| Compound | Space group | System | Functional | Result |
|---|---|---|---|---|
| S$_{4}$SnZr | Cm | sheet, layer count 1 | r2SCAN+SOC | EA 6.22 eV |
| K$_{2}$PbSSe(010) surface | P2$_{1}$/m | 10.8 Å thick film | MVS | computed minimum vertical band gap 2.135 eV |